First-principles data

The N_{S} defect (site 2 of 6) in NbW3S6Te2 (P3m1) (1 in 18) was studied in HSE06+D3(BJ), where its substitution energy equals 2.44 eV.
Within r²SCAN, the BeZnS2 (010) surface (Pmc2_1) (18.8 Å film) is found to have an ionization potential of 6.25 eV.
the ferrous pyrophosphate (010) surface (P2_1/c) (4.9 Å film) was studied in r2SCAN+rVV10, where its electron affinity equals 3.87 eV.
The Pd_{Ir} defect (site 1 of 3) in Sr2MgIr4Sb3 (C222) (1 in 12) was studied in r2SCAN+SOC, where its density of states within about 0.4 eV of the Fermi level equals 0.510 states/eV per atom.
The (10-10) surface of Ir5Co (P-62m) (8.1 Å film) was studied in r²SCAN (remark: not the ground state), where its calculated band gap equals 0.00 eV.
Within PET-OMat-S (machine-learned potential), the In_{i}[0] defect in In2Al4P5Sb (P3m1) (36-atom cell, from the pure elements) is found to have a defect formation energy of 2.79 eV.
Ag substituting for Ni in Ni2As (Fm-3m) (1 in 16) was studied in r²SCAN, where its density of states within about 0.4 eV of the Fermi level equals 0.778 states/eV per atom.
Within SCAN+rVV10, the Sr2Rh (311) surface (Fm-3m) (10.9 Å film) (remark: doubtful: the cells may differ in a second way, such as a distortion that only some of them made, so their differences needn't come from the stated change) is found to have a density of states within about 0.2 eV of the Fermi level of 0.636 states/eV per atom.
the Cr2Ta2C3 (110) surface (C2/m) (8.6 Å film) was studied in PBEsol, where its density of states within about 0.2 eV of the Fermi level equals 0.744 states/eV per atom.
The (100) surface of HfRhSi (Pnma) (12.9 Å film) was studied in LDA, where its calculated band gap equals 0.00 eV.
Within MACE-MPA-0 (machine-learned potential), an isolated sheet of Pt3Se4Te2 (Cm) (1 layer) (remark: doubtful: it includes the strain energy of another functional's geometry) is found to have an energy of formation of -0.35 eV per atom.
BaCaZnP2 (Cmc2_1) was studied in r2SCAN+rVV10, where its mean electron mass equals 0.33 electron masses.
Within PBEsol, the Li_{Rh} defect in Ti2Rh (I4/mmm) (1 in 9) is found to have a substitution energy of 2.26 eV.
Within rev-vdW-DF2, a (11-20) film of Mg3Pd (about 12 Å thick, with Li for the outermost Mg) (remark: doubtful) is found to have a density of states within about 0.2 eV of the Fermi level of 0.408 states/eV per atom.
Within HSEsol, the cotunnite-type manganese(II) fluoride (001) surface (Pnma) (10.3 Å film) (remark: not the ground state) is found to have a net moment of 1.67 μB per atom.
Within PBEsol, the Cd_{Hg} defect in RhHg2 (P4/mmm) (1 in 16) is found to have a density of states within about 0.4 eV of the Fermi level of 0.413 states/eV per atom.
Au substituting for Pd (site 2 of 5) in CaPd12Sn3 (P4/mmm) (8.33% Au) was studied in rMS-RPBEl, where its density of states within about 0.4 eV of the Fermi level equals 0.421 states/eV per atom.
Within r²SCAN, a (100) film of HfGeTe (about 10 Å thick) is found to have a density of states within about 0.2 eV of the Fermi level of 0.288 states/eV per atom.
CdSnSCl2 (Cmcm) was studied in TASK, where its calculated band gap equals 3.60 eV. Experiment gives CdSnSCl2 (orthorhombic) a band gap of 2.87 eV.
Within r2SCAN+D3(BJ)-ATM, the Cd3STe2 (11-20) surface (P3m1) (4.4 Å film) is found to have an ionization potential of 5.79 eV.
Within PBEsol, the Se_{Cl} defect (site 4 of 4) in KMo2O2Cl7 (C2/c) (1 in 14) is found to have a calculated gap between filled and empty levels of 0.657 eV.
Within r2SCAN+SOC, HfTaSi (P4/nmm) is found to have a volume of 17.7 Å³ per atom.
A (100) film of Mg2Ru2Sn (about 10 Å thick (on the ordered crystal's own axes), with Zn for the outermost Mg) was studied in PBEsol+DMFT, where its largest lasting moment of a d shell in the paramagnet equals 0.552 μB, its largest instantaneous moment of a d shell equals 1.536 μB and its mass enhancement of the quasiparticles equals 1.435.
Within PBEsol, a thin (100)-oriented layer of SrPd4Si4 (about 8 Å thick (on the ordered crystal's own axes), with Cu for the outermost Pd) is found to have a mean distance to the nearest neighbour of 2.452 Å, a height between the outermost atoms of 7.074 Å and a distance from a replaced site to the nearest atom of the rest of the film of 2.306 Å.